Computed values

[DFT (PBEsol)] NiTiGe [Pnma], (001) face, 10.6 Å slab: surface energy = 2.63 J/m2
[r2SCAN meta-GGA] AlGaAs2 [Cm] (remark: doubtful: it includes the strain energy of another functional's geometry): formation energy = -0.54 eV/atom